Computed values

formula & space group & system & measured & theory & remark & surface energy σ [J m-2] \\
\hline
SnO$_{2}$ & #152 & (0001)-oriented surface, 8.5 Å thin film & - & DFT-r2SCAN & - & 0.59 \\
Ti & Fm-3m & (110) surface, 18.6 Å film & Ti (P63/mmc): mean surface energy 1.7 J/m² & DFT-r2SCAN & doubtful: it includes the strain energy of another functional's geometry & 1.99 \\